First-principles data

crystal  case  theory  remark  result
Ge(111), with one H on each top Ge atom, after replacing 0.8 H per nm² by Br  removal of one surface atom as GeBr(g), 1.25 nm² cell  HSE06//r2SCAN+rVV10  not checked against measurements; an upper bound  removal energy (at the easiest site found, with any ligands taken from the surface) 4.83 eV
rutile SnO₂  manganese replacing tin, charge 0, spin 3/2, about D2h symmetry, nucleus: O with 3 Sn at 2.05 to 2.07 Å, 3.8 Å from the atom with the most spin, mean of 4 alike  DD-PBE0 on HSE06 geometries  -  isotropic ¹⁷O hyperfine coupling a -1.25 MHz; axial ¹⁷O hyperfine coupling b (A∥ = a + 2b) -0.29 MHz; quadrupole coupling eQVzz/h of ¹⁷O 6.56 MHz; net spin on the atom (in its Voronoi cell) 0.004 electrons
surface reaction MoO₂I₂_ads → MoO₂I_ads + I_ads on Mo(321) with 5.4 × 10¹⁴ cm⁻² of preadsorbed Al  1.11 nm² cell  harmonic transition-state theory on RPBE//rev-vdW-DF2  may be too fast, as any rise to the separated fragments isn't counted  log10 of the reaction probability per collision from the gas (300 °C) 0.0
transition state in the aqueous oxidation of the Ge-Ge bond of GeH(GeH3)(SiH3)-GeH3 (a cluster model of SiGe) by H2O2  3 further explicit waters, etchant at 1 mol/L, one-step oxidation; at this point: 2 Ge-O bonds form, Ge-Ge breaks and O-O breaks  ωB97M-V/SMD//B3LYP-D4  -  Ge-Ge Wiberg bond order (bond to the leaving group) 0.78; intrinsic atomic orbital charge on the central Ge 0.05 e; intrinsic atomic orbital charge on the leaving Ge 0.37 e; Ge-O Wiberg bond order (forming bond) 0.20